Simulation summary

crystal & symmetry & method & mean distance from the Ru site to its 12 nearest neighbours [Å] \\
\hline
monoclinic RuNi$_2$Cu$_5$ & C2/m, monoclinic & DFT (r2SCAN) & 2.556 \\
Co2RuPd & P21/m & DFT (PBEsol) & 2.627 \\